Simulation summary

amorphous InGaZnO$_4$ generated with a cooling rate of 3 K/ps, O atom (bonded to 1 In and 3 Zn at 1.96 to 2.13 Å), no defects, quench #7 by DFT-r2SCAN (remark: such values missed their lab check; a learned potential made the glass) -> C_Q(¹⁷O) -2.11 MHz, η (EFG) 0.23